In3Se2S (P3m1) by SG4 → hole effective mass m_h* harmonically averaged over directions 0.165 m0